At the DFT (r2SCAN) level, a trivalent silicon defect (bonded to two Si and one O) capped with H near the (001) Si/Al<sub>2</sub>O<sub>3</sub> interface (interface 1 (Al<sub>2</sub>O<sub>3</sub> on the upper Si(001) face), 0.6 Å into the Si) (remark: one site in one model; this method missed its lab check) shows a d(Si-H), q = 0 of 1.476 Å, a harmonic Si–H stretching wavenumber in charge state 0 of 2258 cm-1, an anharmonic Si-H stretch wavenumber, charge state 0 of 2193 cm-1, a harmonic Si-D stretch wavenumber at charge state 0 of 1624 cm-1 and an anharmonic Si-deuterium stretching vibrational frequency in the 0 charge state of 1591 cm-1.